{"compound": "NiGeAs", "space_group": "Pmn21", "system": "(110) surface", "method": "RPBE", "E_ad of C using RPBE [eV]": 3.64, "CH₃ adsorption energy (RPBE) [eV]": 0.62, "RPBE ΔΔE_ads (C − CH₃) [eV]": 3.03}
{"compound": "(011)-oriented YNiGe surface", "space_group": "Imm2", "method": "RPBE", "E_ad of C using RPBE [eV]": 1.94}
{"compound": "(001)-oriented Co₂NiIr surface", "space_group": "Cmcm", "method": "RPBE", "E_ad of C using RPBE [eV]": 1.90}
{"compound": "(112̄1)-oriented Ni₆Si₂B surface", "space_group": "P6̄2m", "method": "RPBE", "E_ad of C using RPBE [eV]": 2.13}